Simulation summary

C2H8Co2O8P2 (P21/c) by r2SCAN+rVV10 => distance to the next valence band of its spin 0.00 eV
Mn2Ti3S8 (C2/m) by DFT (r2SCAN) => distance to the next valence band of its spin 0.15 eV
Li4PbFeO6 (C2) by r2SCAN+U => distance to the next valence band of its spin 0.59 eV
hexagonal tungsten bronze FeF3 by r2SCAN+U => distance to the next valence band of its spin 0.00 eV
BaMnSe2 (P21/c) by r2SCAN+rVV10 => distance to the next valence band of its spin 0.04 eV
Cs5As2Cl2 (Cmce) by r2SCAN+rVV10 => distance to the next valence band of its spin 0.00 eV
K2PbVCl8 (P2/m) by r2SCAN+U+rVV10 => distance to the next valence band of its spin 0.08 eV
BaSr2CoO5 (I4/mcm) by r2SCAN+U => distance to the next valence band of its spin 0.00 eV
CaCuO2 (P21/m) by DFT (r2SCAN) => distance to the next valence band of its spin 0.05 eV
CsInNpBr6 (P312) by r2SCAN+rVV10 => distance to the next valence band of its spin 0.01 eV
NiInIO6 (P42nm) by DFT (r2SCAN) => distance to the next valence band of its spin 0.00 eV
CeY2PuO8 (Pmmm) by DFT (r2SCAN) => distance to the next valence band of its spin 0.04 eV
Tb7PtI12 (R-3) by r2SCAN+rVV10 => distance to the next valence band of its spin 0.21 eV
K2CaCu6O2(AsO4)4 (C2) by DFT (r2SCAN) => distance to the next valence band of its spin 0.06 eV
CoSb(PO4)2 (P-1) by r2SCAN+U => distance to the next valence band of its spin 0.13 eV
Sr2TiF7 (P21/c) by r2SCAN+U => distance to the next valence band of its spin 0.00 eV